DFT results

AuSb₂Te in R3̄m by r2SCAN+rVV10 => Sb-site Vzz 8.29 ×10²¹ V/m², asymmetry parameter η of the Sb EFG tensor 0.00, absolute value of eQV_zz/h at the antimony nucleus 109 MHz, highest-frequency Sb NQR line 32.7 MHz, Te-site Vzz 5.68 ×10²¹ V/m², asymmetry parameter η of the Te EFG tensor 0.00